| formula | symmetry | system | method | remark | result |
|---|---|---|---|---|---|
| Ti6SiAs2 | P-62m | (11-20) surface, ending in 2 Ti over SiAs2 | r2SCAN | - | workfunction 3.1 eV |
| 6H-BTO | - | (10-10) surface plane, top layer 2 O, then Ba<sub>2</sub>Ti<sub>2</sub>O<sub>2</sub>, from the bulk band edges | HSE06 | - | VBM depth below vacuum 5.6 eV |
| orthorhombic Ga<sub>2</sub>PdY | Cmcm | (010) surface plane, top layer Pd, then 2 Ga | r2SCAN | - | workfunction 4.4 eV |
| Sr<sub>3</sub>V<sub>1.5</sub>P<sub>0.5</sub>O<sub>8</sub> | R-3m | substitutionally disordered alloy | HSE06 | - | computed E<sub>gap</sub> with SO coupling 5.32 eV; computed E<sub>g</sub> (direct) 5.55 eV; computed bowing parameter b of the energy gap 4.60 eV |
| α-zirconium(IV) sulfate | - | (100) surface plane, top layer O (out of 3 O), then O, O, a half layer of S, 2 O (out of 3 O) and S, from the bulk band edges | r2SCAN | - | electron affinity 5.5 eV |
| Ce-Pd-Ga compound CePdGa₆ | P4/mmm | (001) surface plane, a half layer of Ce termination above Ga | r2SCAN | - | workfunction 3.4 eV |
| Cd5TeS4 | I-4m2 | Te on Cd's site, site 2a at 0 0 0 | r2SCAN+rVV10 with HSE06 band edges | further charges may be stable | emission linewidth at 300 K for electron capture by the +1 charge state 0.39 eV |
| GaAl3N4 | Pmn21 | (010) surface, ending in GaAlN2 over Al2N2 | r2SCAN | - | surface energy 2.2 J/m² |
| monoclinic Gd<sub>2</sub>Ge<sub>2</sub>O<sub>7</sub> (gadolinium pyrogermanate) | C2/m | (010) surface plane, top layer Gd, then 2 O, from the bulk band edges | r2SCAN | - | VBM depth below vacuum 5.7 eV |
| Sr2CuGa | R3m | - | r2SCAN+rVV10 | - | ΔH<sub>f</sub> -0.3 eV per atom |
| monoclinic Y<sub>3</sub>LaSe<sub>6</sub> | P2<sub>1</sub>/m | (100) surface plane, top layer Se, then Y, from the bulk band edges | HSE06 | - | electron affinity 3.9 eV |
| α-Cu<sub>2</sub>BaSe<sub>2</sub> | - | La<sub>Ba</sub> defect, in the growth that favours it most | r2SCAN with HSE06 band edges | further charges may be stable | energy of defect formation with the Fermi level at the gap centre 1.22 eV |